When ZrNb5Au2 [P-4m2] is calculated with OFR2, the density of states within about 0.4 eV of the Fermi level is 1.057 states/eV per atom and the energy of mixing from Nb3Au and Zr3Au in the Pm-3n structure is 1.820 meV/atom.
When a neutral At vacancy (VAt) in rhombohedral LaSAt [R-3m, no. 166] (supercell of 24 atoms) is calculated with r2SCAN+D3(BJ), the net spin moment of the cell is 1 μB and the largest spin moment on one atom is 0.087 μB.